| Compound | Space group | System | Theory | Remark | Result |
|---|---|---|---|---|---|
| P2 Pd8 Zn3 | Cmmm, No. 65 | - | BEEF-vdW | - | mean density of states in a window of roughly ±0.4 eV centred on E_F 0.274 states/eV per atom |
| Mo14 Ta1 Zr1 | Cmmm, No. 65 | - | vdW-DF2 | - | mean density of states in a window of roughly ±0.4 eV centred on E_F 0.593 states/eV per atom |
| Al1 La1 Ni1 | P2_1/c, No. 14 | Al-site Cd (CdAl), 1 out of 8 | hybrid DFT (HSE06) | - | mean density of states in a window of roughly ±0.4 eV centred on E_F 0.441 states/eV per atom |
| C1 Hf1 S1 Zr1 | P-3m1, No. 164 | - | SG4 | - | mean density of states in a window of roughly ±0.4 eV centred on E_F 0.216 states/eV per atom |
| Au2 B6 Ni10 Sr1 | P1, No. 1 | distant pair | r2SCAN+SOC | - | mean density of states in a window of roughly ±0.4 eV centred on E_F 0.441 states/eV per atom |
| Au2 In3 Sb1 | P-4m2, No. 115 | Au-site Zn (ZnAu), 1 out of 8 | hybrid DFT (HSE06) | - | mean density of states in a window of roughly ±0.4 eV centred on E_F 0.320 states/eV per atom |
| Y3Au4Si4 | Immm | Ag substituting for Au (3-fold site), 12.5% Ag | DFT (r2SCAN) | - | mean density of states in a window of roughly ±0.4 eV centred on E_F 0.344 states/eV per atom |
| Cd3 Hg1 O4 | Pmmm, No. 47 | - | r2SCAN+D3(BJ) | - | mean density of states in a window of roughly ±0.4 eV centred on E_F 0.161 states/eV per atom |
| Ta2AlC MAX phase | P63/mmc | - | DFT (LDA) | - | mean density of states in a window of roughly ±0.4 eV centred on E_F 0.325 states/eV per atom |
| C5 Hf1 Zr4 | C2/m, No. 12 | Zr-site Ti (TiZr) (site 1 of 2), 1 out of 12 | DFT (r2SCAN) | - | mean density of states in a window of roughly ±0.4 eV centred on E_F 0.138 states/eV per atom |
| Ga5 Hf2 Mo1 | I4/mmm, No. 139 | neutral missing Mo atom (VMo), 32-atom host supercell | DFT (r2SCAN) | - | mean density of states in a window of roughly ±0.4 eV centred on E_F 0.421 states/eV per atom |
| Au1 Ba2 N1 Rh1 | P4/mmm, No. 123 | - | DFT (r2SCAN) | - | mean density of states in a window of roughly ±0.4 eV centred on E_F 0.387 states/eV per atom; Voigt–Reuss–Hill shear modulus 29.15 GPa; Young's modulus E in the Hill approximation 76.12 GPa; elastic tensor component C11 100.7 GPa; elastic tensor component C12 29.16 GPa; elastic tensor component C13 30.89 GPa |
| Al6 Ni1 Ti1 | C2, No. 5 | - | BLYP | - | mean density of states in a window of roughly ±0.4 eV centred on E_F 0.412 states/eV per atom |
| Al5 Co6 Ti1 | Cmmm, No. 65 | - | r2SCAN+rVV10 | - | mean density of states in a window of roughly ±0.4 eV centred on E_F 0.604 states/eV per atom |
| CuPS | Pnma | Se substituting for P, 1 in 8 | DFT (LDA) | - | mean density of states in a window of roughly ±0.4 eV centred on E_F 0.178 states/eV per atom |
| Hf3 Se9 Te1 Ti2 | P3m1, No. 156 | - | optB88-vdW | - | mean density of states in a window of roughly ±0.4 eV centred on E_F 0.252 states/eV per atom |
| Ca3 Cu2 | P4/mbm, No. 127 | Ca-site Sc (ScCa) (6-fold site), 1 out of 18 | rev-vdW-DF2 | - | mean density of states in a window of roughly ±0.4 eV centred on E_F 0.718 states/eV per atom |
| Pt1 Se3 Te1 Ti1 | P3m1, No. 156 | Pt-site In (InPt), 1 out of 4 | DFT (r2SCAN) | - | mean density of states in a window of roughly ±0.4 eV centred on E_F 0.448 states/eV per atom |
| SrHfP2 | R3m | Sb substituting for P (6-fold site), 1 in 14 | r2SCAN+SOC | - | mean density of states in a window of roughly ±0.4 eV centred on E_F 0.145 states/eV per atom |
| Ba2 Ge1 Mg4 Sn3 | C222, No. 21 | Mg-site Au (AuMg) (site 3 of 3), 1 out of 12 | DFT (r2SCAN) | - | mean density of states in a window of roughly ±0.4 eV centred on E_F 0.317 states/eV per atom |
| CaLa3Te4 | P63/mmc | Se substituting for Te (next to 3 Ca and 3 La), 3.12% Se | DFT (r2SCAN) | - | mean density of states in a window of roughly ±0.4 eV centred on E_F 0.582 states/eV per atom |
| Co7 Cu1 | Fm-3m, No. 225 | - | mBEEF | - | mean density of states in a window of roughly ±0.4 eV centred on E_F 0.845 states/eV per atom; near-E_F spin polarization -69.30 %; max. atomic spin moment m_s 1.845 μB |
| N7 Ti6 Zr1 | I4/mmm, No. 139 | N-site Cl (ClN) (site 1 of 4), x_Cl = 7.14% | DFT-PBEsol | - | mean density of states in a window of roughly ±0.4 eV centred on E_F 0.432 states/eV per atom |
| Cr1 Fe4 Rh1 | F-43m, No. 216 | - | WC | doubtful | mean density of states in a window of roughly ±0.4 eV centred on E_F 0.966 states/eV per atom; near-E_F spin polarization 11.00 %; max. atomic spin moment m_s 2.014 μB |
| Co4InSe8 | F-43m | Bi substituting for In, 1 in 4 | DFT-PBEsol | - | mean density of states in a window of roughly ±0.4 eV centred on E_F 0.637 states/eV per atom |
| Cu8 Hf1 In3 | P1, No. 1 | neutral Cu on the In site (CuIn) (next to 12 Cu and 4 In), 36-atom host supercell | DFT (r2SCAN) | - | mean density of states in a window of roughly ±0.4 eV centred on E_F 0.233 states/eV per atom |
| Co1 Ga5 | I4/mcm, No. 140 | neutral B interstitial (B_i), 24-atom host supercell | mBEEF | - | mean density of states in a window of roughly ±0.4 eV centred on E_F 0.228 states/eV per atom |
| Sc4Sb2AsTe | P2/m | Bi substituting for As, 1 in 4 | hybrid DFT (HSE06) | - | mean density of states in a window of roughly ±0.4 eV centred on E_F 0.269 states/eV per atom |
| Ba1 S8 Ti4 | R-3m, No. 166 | - | MS-B86bl | - | mean density of states in a window of roughly ±0.4 eV centred on E_F 0.512 states/eV per atom |
| Li | Immm, No. 71 | substitutional Hf dopant (HfLi), 1 out of 48 | DFT-PBEsol | - | mean density of states in a window of roughly ±0.4 eV centred on E_F 0.522 states/eV per atom |
| Ca3LaAl8 | R3m | Ta substituting for Ca (next to 12 Al, 3 Ca and 1 La), 16.7% Ta | OFR2 | - | mean density of states in a window of roughly ±0.4 eV centred on E_F 0.499 states/eV per atom |
| Cr3Si-type Nb3Pt | - | Pt-site Ni (NiPt), x_Ni = 25% | DFT-PBEsol | doubtful: the average over energy may be far from the value at the Fermi level itself, and can even change the other way | mean density of states in a window of roughly ±0.4 eV centred on E_F 1.070 states/eV per atom |